Computed values

According to r²SCAN, HfO₂ in space group Pca2₁ (No. 29) ((001) orientation, -1% biaxial strain, uniform P reversal, SA pathway (O across the cation planes) via Pbcm) (remark: the same calculation in r2SCAN+rVV10 missed its lab check; real films switch at far lower fields) has a theoretical intrinsic coercivity from the steepest slope of the polarization-reversal path, forward of 18.8 MV/cm and an intrinsic switching field from the maximum slope of the energy path, backward of 18.8 MV/cm.

At the RPBE on rescaled rev-vdW-DF2 geometries level, B in place of one Al atom 5.3 Å below the Al-terminated Al3Ta(110) surface (remark: the same calculation in rev-vdW-DF2 missed its lab check on pure metals) shows a formation energy of substitutional B at the Al site relative to BH₃(g) − 3/2 H₂(g) and Al(s) of 1.43 eV.

At the r2SCAN+rVV10//rev-vdW-DF2 level, the reaction Hacac* → acac* + H* on Ru/Si-terminated CsCl-type RuSi(110) (Hacac: acetylacetone (enol), acac: acetylacetonate) (remark: the same calculation in rev-vdW-DF2 missed its lab check) shows a barrier height from the adsorbed reactant to the transition state of 0.71 eV and an E_TS − E(gas-phase reactant) of -0.23 eV.

According to r2SCAN-D4//ωB97X-D3(BJ), electron ionization of gaseous TaH with loss of a neutral hydrogen atom to leave Ta⁺ + 2e⁻ (remark: not checked against measurements; includes a large, rough spin-orbit shift; a ground state's spin is unsure; an atom's spin-orbit lowering may be too small) has a thermochemical threshold at 0 K of 9.87 eV.

At the r2SCAN+rVV10 level, the etch step (*Si)2(*SiH)SiI + HI(g) → (*Si)2SiI2 + *SiH2 (HI breaking the Si-Si dimer bond) on H-Si(100) surface (2×1, 1 H on each dimer atom) (1.18 nm² slab model) shows an outward dipole difference per cell, μ_final − μ_initial, between the surfaces after and before the step, with any gaseous product desorbed of 0.07 e Å.

At the LAK on r2SCAN geometries level, an In atom (with a share of the trapped electrons; neighbours O at 2.16, 2.19 and 2.25 Å; nearest metal In at 3.01 Å; 1.9 Å from the defect) at an O vacancy (charge 0; the missing O was bonded to 3 In; nearest metals In at 1.9 Å, In at 2.5 Å, In at 2.5 Å, In at 3.1 Å and In at 3.3 Å) in amorphous In-Zn-O with In:Zn = 5:1 (remark: such values missed their lab check, which had only other elements; a learned potential made the glass; it may ionize in a larger cell) shows a C_Q (e²qQ/h) of ¹¹⁵In of -230 MHz and an EFG asymmetry parameter η of 0.50.

At the PBEsol + non-self-consistent spin-orbit coupling on rescaled r2SCAN geometries level, a free-standing 2.41 nm thick (0001) film of WC (P-6m2) (17 atomic layers, both faces W-terminated, 300 K, current along [1-100]) (remark: not checked against measurements) shows a ballistic Landauer conductance per width of 10.8 G₀/nm, a ballistic electrical conductance divided by cross-section area of 0.347 ×10¹⁵ S/m², a ballistic conductance per unit area relative to bulk of 1.17 and a bulk-normalized conductivity (CRTA, same τ as bulk) of 1.14.

According to rev-vdW-DF2, BH3 adsorbed on Ru(10-11) (remark: this method missed its lab check) has an adsorption energy (negative values indicate binding) of -3.01 eV.

At the transition-state theory on r2SCAN+rVV10 level, the reaction acetone → C3H5O* + H* (by C-H scission) on clean W(110) (1.13 nm² periodic slab, gas held at 10 Pa) (remark: this method missed its lab check on sticking probabilities; the adsorbed molecule has a nearly broken bond) shows an activation energy for reaction out of the adsorbed state from the Arrhenius equation at 250 °C of 0.34 eV, a log10 of the frequency factor for reaction of the adsorbed molecule in s⁻¹ at 250 °C of 13.2 and a log10 of the first-order rate constant for reaction of the adsorbed species, in s⁻¹, at 250 °C of 9.9.

At the HSE level, polar orthorhombic (Pca21) ZrO2 with Al on 12.5% of the cation sites, Ge on 6.25% of the cation sites and compensating vacancies on 3.12% of the O sites (stress-free, one quasi-random Zr26Al4Ge2O62 cell, single domain, axis 1 the long one and 3 along the polarization as counted from fluorite) (remark: not checked against measurements; the polar phase is strongly distorted) shows a stress-form piezoelectric constant (e33) of -1.55 C/m², a stress-form piezoelectric constant (e31) of -1.87 C/m², a stress-form piezoelectric constant (e32) of -1.16 C/m², a stress-form piezoelectric constant (e15) of 0.03 C/m² and a stress-form piezoelectric constant (e24) of 0.47 C/m².

At the r²SCAN level, the recoil ejection of H from the surface of Si0.5Ge0.5(100)-(2×1), with one H on each dimer atom, then modified (added HF: 0.8 per nm²) (kick along the outward normal to the H atom, which has 1 H-Ge bond to the surface and is outermost, 1.22 nm² cell at 0 K) (remark: not checked against measurements) shows an energy required to fully detach neutral H without re-optimisation of any atomic positions of 3.18 eV.

According to r2SCAN+rVV10, a ruthenium film strained to the in-plane lattice constant of bare, tantalum-terminated θ-TaN(0001) (1 ML coverage) (remark: the slab's magnetism may be an artefact) has a vacuum level relative to the Fermi level of 4.26 eV, a shortest bond from the contact layer to a substrate Ta atom of 2.62 Å, a first-layer Bader charge per atom of -0.58 e, an unsigned Hirshfeld spin moment per atom in the outermost layer of 0.00 μB and a d-band center of the top layer relative to the Fermi level of -0.87 eV.

According to r2SCAN + T-matrix and Boltzmann transport, substitutional Te (TeC) in carbon (Fd3̄m) (charge state -1, 1 unpaired electron, off-center Te, free-carrier scattering neglected, defect concentration 1×10²⁰ cm⁻³) (remark: this method missed its lab check on dopants that give free carriers; leaves out scattering by the defect's spin or reorientation) has a mean phonon-defect scattering rate at 4 THz (force-constant perturbation only) of 0.43 ns⁻¹, a mean phonon-defect scattering rate at 6 THz (force-constant perturbation only) of 2.5 ns⁻¹, a mean phonon-defect scattering rate at 8 THz (force-constant perturbation only) of 11 ns⁻¹, a mean phonon-defect scattering rate at 12 THz (force-constant perturbation only) of 190 ns⁻¹, a mean phonon-defect scattering rate at 16 THz (force-constant perturbation only) of 180 ns⁻¹ and a mean phonon-defect scattering rate at 24 THz (force-constant perturbation only) of 180 ns⁻¹.

At the r²SCAN level, an O vacancy near the interface of amorphous ZrO2 on amorphous Al2O3 (5.7 Å into the amorphous ZrO2 from interface 1, at a site bonded to 3 Zr) (remark: one site in one model; the glass itself may hold the carrier; the same calculation in HSE06 missed its lab check) shows a +1/0 CTL referenced to the VBM of amorphous ZrO₂ of 3.64 eV.

According to r2SCAN+rVV10, the reaction O-H* + MoCl5 → O-MoCl4* + HCl at a full inhibitor layer of bis(dimethylamino)dimethylsilane (bound by SiMe2(NMe2)2 + H* → SiC4H12N* + C2H7N; 0.7 per nm²) on methylated amorphous SiO2 (a model of SiOCH), with 2.8 Si-CH3 and 1.4 OH per nm² (1.45 nm² cell) (remark: not checked against measurements; its electronic state is in doubt; one patch of a glass that a learned potential made; the adsorbed precursor is ionized, so this holds only at about one per cell; the slab may have a lower form) has an activation barrier relative to the adsorbed state of 2.39 eV.

At the scalar-relativistic Hartree-Fock level, an isolated neutral Zn–Mo atom pair (zero of energy at infinitely separated atoms, lowest electronic state obtained) (remark: not checked against measurements) shows an interaction potential at an internuclear distance of 0.7 Å of 582.3 eV, an interaction potential at an internuclear distance of 0.8 Å of 341.7 eV, an interaction potential at an internuclear distance of 0.9 Å of 212.0 eV, an interaction potential at an internuclear distance of 1 Å of 136.9 eV, an interaction potential at an internuclear distance of 1.1 Å of 90.44 eV and an interaction potential at an internuclear distance of 1.2 Å of 60.85 eV.